Calculated properties

1. monoclinic Ti2O(AsO4)2·H2O (space group C2, No. 5): DFT (r2SCAN) E(VB) − E(VB−1) 0.03 eV
2. hexagonal BaNiSbH2 (space group P6_3/mmc, No. 194): DFT (r2SCAN) mean atoms-in-molecules (AIM) charge on Ba 1.35 e, mean atoms-in-molecules (AIM) charge on Ni -0.04 e, mean atoms-in-molecules (AIM) charge on Sb -0.48 e, mean atoms-in-molecules (AIM) charge on H -0.41 e
3. orthorhombic BaCa2Zr2O7 (space group Imm2, No. 44): r²SCAN + spin-orbit coupling valence-band spin splitting Δv 0.00 meV, CB spin splitting 2 meV, spin-splitting parameter α of the conduction band 0.06 eV Å
4. monoclinic Ni3PtCu (space group C2/m, No. 12): DFT (r2SCAN) intraband plasma frequency 4.21 eV, Fermi velocity vF (rms) 3.06 ×10⁵ m/s, ρλ 10.9 ×10⁻¹⁶ Ω m², min. plasma freq. 3.84 eV, maximum plasma frequency 4.44 eV, ρλ product along the best axis 10.2 ×10⁻¹⁶ Ω m²
5. monoclinic CsCO3 (space group P2_1/c, No. 14): DFT (r2SCAN) effective mass of electrons at an angle of 4° to the crystallographic c axis 10 m_e, electron effective mass along b 14 m_e, electron mass in a direction 4° away from the perpendicular to the b–c plane 41 m_e
6. monoclinic TlCaMnBr5 (space group C2/c, No. 15): r²SCAN+U+rVV10 mean Bader atomic volume of thallium 33.8 Å³, mean Bader atomic volume of calcium 13.8 Å³, mean Bader atomic volume of manganese 15.2 Å³, mean Bader atomic volume of bromine 41.2 Å³
7. orthorhombic MgNi2O4 (space group Pmmn, No. 59): r²SCAN+U PDOS(EF) of nickel 3d orbitals per eV per atom of Ni 0.032, PDOS(EF) of oxygen 2p orbitals per eV per atom of O 0.034
8. monoclinic Ca3Au4Al7 (space group C2/m, No. 12): DFT (r2SCAN) CIE 1976 lightness 84, CIELAB a* -1, b* coordinate in CIELAB colour space 3, CIE 1976 a,b chroma 3
9. orthorhombic WO2 (space group Pnma): hybrid DFT (HSE06) calculated minimum direct band gap 1.63 eV, calculated fundamental gap including spin–orbit effects 1.55 eV
10. Sr2Rh3PdGe4 (space group P-4m2): DFT (r2SCAN) PDOS(EF) of strontium 4d orbitals per eV per atom of Sr 0.55, PDOS(EF) of rhodium 4d orbitals per eV per atom of Rh 0.87, PDOS(EF) of palladium 4d orbitals per eV per atom of Pd 0.54, PDOS(EF) of germanium 4s orbitals per eV per atom of Ge 0.062, PDOS(EF) of germanium 4p orbitals per eV per atom of Ge 0.61
11. Gd2UN4 (space group Pbam): DFT (r2SCAN) effective mass of holes in the c direction 1.2 m_e, hole effective mass along [010] 1.2 m_e, a-axis hole mass mh,a 1.9 m_e
12. monoclinic Sr2EuTeO6 (space group P2_1/c, No. 14): DFT (r2SCAN) m(Eu) 6.55 μ_B, m(Te) 0.03 μ_B